First-principles data

[r²SCAN] triclinic SrBiVO5 [P-1]: magnetic moment = 0.00 Bohr magnetons per atom